Q: What does LDA give for a Li<sub>Ba</sub> center in cubic BaZrO<sub>3</sub> (on 1 of 7 sublattice sites) (remark: doubtful: the result may have an error that comes from the set-up or the analysis)?
A: The average of the 12 shortest interatomic distances from the doping site is 2.804 angstrom.

Q: What does PBEsol give for a Mn<sub>Fe</sub> center in L12 Fe<sub>3</sub>Pt (space group Pm-3m, No. 221) (x_Mn = 16.7%)?
A: The average of the 12 shortest interatomic distances from the doping site is 2.613 angstrom and the volumetric strain based on volume per atom is 2.053 %.

Q: What does PBEsol give for a Sr<sub>Rb</sub> center in RbCsPtI<sub>6</sub> (space group F-43m, No. 216) (on 1 of 4 sublattice sites) (remark: doubtful: the cells may differ in a second way, such as a distortion that only some of them made, so their differences needn't come from the stated change)?
A: The average of the 12 shortest interatomic distances from the doping site is 3.829 angstrom.

Q: What does PBE give for a Li<sub>Pt</sub> center in L12 ScPt<sub>3</sub> (x_Li = 16.7%)?
A: The average of the 12 shortest interatomic distances from the doping site is 2.821 angstrom and the volumetric strain based on volume per atom is -1.222 %.

Task: estimate the r²SCAN result for Cd substituting for Al in Al (space group Fm-3m) (1.85% Cd).
Answer: average of the 12 shortest interatomic distances from the doping site 2.877 angstrom and volumetric strain based on volume per atom 0.833 %

Q: What does r²SCAN give for an Au<sub>Ba</sub> center in cubic BaSnO<sub>3</sub> (x_Au = 25%) (remark: doubtful: the result may have an error that comes from the set-up or the analysis)?
A: The average of the 12 shortest interatomic distances from the doping site is 2.900 angstrom.

Q: What does PBEsol give for a Si<sub>Al</sub> center (site 2 of 3) in Ni<sub>2</sub>Al<sub>5</sub> (space group R-3m, No. 166) (on 1 of 20 sublattice sites) (remark: doubtful: the cell, or its vacuum, may be too small for this result)?
A: The average of the 12 shortest interatomic distances from the doping site is 2.789 angstrom.

Q: What does PBEsol give for a Zn<sub>Cu</sub> center (next to 2 Al and 10 Cu) in Cu<sub>5</sub>Al<sub>3</sub> (space group C2/m, No. 12) (on 1 of 15 sublattice sites)?
A: The average of the 12 shortest interatomic distances from the doping site is 2.630 angstrom and the volumetric strain based on volume per atom is 0.809 %.